* CsSbTe2 (R-3m, #166): mBJ calculated lowest direct band-gap energy E_dir 1.556 eV
* BaAuAlGe2 (I4mm, #107): DFT-LDA V/N 21.5 A^3/atom